| formula | symmetry | case | functional | remark | result |
|---|---|---|---|---|---|
| Nb2VC2 | - | (001)-cut slab, about 11 Å thick (on the ordered crystal's own axes) | r2SCAN | - | density of states within about 0.2 eV of the Fermi level 0.605 states/eV per atom |
| SnSi3O8 | P3 | - | SevenNet-0 (machine-learned potential) | - | formation energy -2.5 eV per atom |
| ZrMoO4 | I41/amd | (110) surface, 7.0 Å film | HISS | - | magnetic moment 0.3 μB per atom |
| moncheite (platinum ditelluride) | - | Sc incorporated on the Pt sublattice, 1 in 9 | MS1 | doubtful: it includes the strain energy of another functional's geometry | substitution energy -0.3 eV |
| V2GaC (11-20) surface | R3m | 8.7 Å film | r2SCAN | - | calculated band gap 0.0 eV |
| scheelite-type BaWO4 | I41/a | Se substituting for O, 6.25% Se | HSE06 | - | calculated widest gap near the Fermi level 4.283 eV; calculated gap between filled and empty levels 4.283 eV |
| BaGa2B2O7 | Cmcm | In substituting for Ga, 1 in 4 | HSE06 | - | calculated widest gap near the Fermi level 5.497 eV; calculated gap between filled and empty levels 5.497 eV |
| CsAuTeSe2 (001) surface | C2/c | 7.3 Å film | PBEsol+D3 | doubtful: it includes the strain energy of another functional's geometry | surface energy 0.3 J/m² |
| Cs2BiF6 | P-3m1 | - | PBEsol | doubtful: the average over energy may be far from the value at the Fermi level itself, and can even change the other way | density of states within about 0.4 eV of the Fermi level 0.304 states/eV per atom |
| Sr2IrNiO6 (100) surface | I4/m | 10.9 Å film | r2SCAN | - | largest spin moment on one atom 1.623 μB |
| Cs2CdS2 | Ibam | - | rMS-RPBEl | - | calculated widest gap near the Fermi level 2.984 eV; calculated gap between filled and empty levels 2.984 eV |
| RhSn2 | I4/mcm | Ir incorporated on the Rh sublattice, 1 in 8 | N12 | - | substitution energy 0.5 eV |
| ordered Hf0.5Ti0.5NbGe (100) surface | I4mm | 5.7 Å film | r2SCAN | - | surface energy 2.3 J/m² |
| Lu2Ni2In | P4/mbm | - | optPBE-vdW | doubtful | density of states within about 0.2 eV of the Fermi level 0.628 states/eV per atom |
| In2Ga13Al9N15P9 | P31m | close pair | r2SCAN | - | lattice constant a 5.922 Å; lattice constant c 22.87 Å; shortest distance between the two In atoms 3.419 Å |
| BaPbAlBiO6 | F-43m | - | r2SCAN | - | electron effective mass 0.18 electron masses |
| Zr2Ti3Si4 | P21/c | In incorporated on the Si sublattice (next to 1 Si, 5 Ti and 3 Zr), 1 in 16 | r2SCAN | - | substitution energy 2.4 eV |
| AgSn (110) surface | I4/m | 15.0 Å film | HSE12s | - | calculated band gap 0.0 eV |
| Y2ScN3 | P-3m1 | - | r2SCAN+SOC | - | electron effective mass 0.21 electron masses |
| La3W2N6 | I4/mmm | - | PBEsol | - | density of states within about 0.4 eV of the Fermi level 0.359 states/eV per atom |
| LiDySe2 (11-20) surface | R-3m | 4.0 Å film | PBEsol+D3(BJ)+U | doubtful: it includes the strain energy of another functional's geometry | surface energy 0.9 J/m² |
| Zr5Ge4 | P63/mcm | neutral H interstitial, 36-atom cell | r2SCAN | - | density of states within about 0.4 eV of the Fermi level 0.428 states/eV per atom |
| Hf3Ag | Pm-3n | - | BEEF-vdW | doubtful: it includes the strain energy of another functional's geometry | formation energy 0.1 eV per atom |
| TaNb6C3N4 | Cm | neutral antisite Ta on the Nb sublattice (site 6 of 6), 42-atom cell | r2SCAN+SOC | - | density of states within about 0.4 eV of the Fermi level 0.458 states/eV per atom |
| HfPdNiAl | P63mc | neutral antisite Pd on the Hf sublattice, 32-atom cell, from the pure elements | PBEsol | - | formation energy 1.8 eV |
| silver indium selenide (010) surface | Pna21 | 4.3 Å film | PBEsol+D3 | - | ionization energy 5.5 eV |
| Nb4VGa3 | I4/mcm | (101) surface, 6.7 Å film | r2SCAN | - | work function 3.9 eV |
| Co2Si3 (0001) surface | P-3m1 | 13.9 Å film | PBEsol | - | work function 4.7 eV |
| MnNiF6 | R-3 | Sn substituting for Mn, 1 in 4 | PBEsol | - | substitution energy -0.4 eV |
| Ga3Al4P7 | R3 | - | DSH | - | calculated widest gap near the Fermi level 2.450 eV; calculated gap between filled and empty levels 2.450 eV |
| CdHgZn4S6 | P3m1 | neutral interstitial H, 36-atom cell | r2SCAN | doubtful: the moment doesn't fit the electron count, so bands are partly filled on this k-mesh | net spin moment of the cell 0.881 μB; largest spin moment on one atom 0.164 μB |
| ordered Ge1.5Si1.5N4 | P3 | Sn incorporated on the Ge sublattice (site 1 of 2), 1 in 6 | PBEsol | - | substitution energy 1.4 eV |